{"compound": "SnMgO2", "space_group": "P4mm, tetragonal", "method": "rev-vdW-DF2", "formation energy [eV/atom]": -1.93}
{"compound": "Pb2SnTiO6", "space_group": "P4/mmm, tetragonal", "method": "DFT-PBEsol", "formation energy [eV/atom]": -1.92}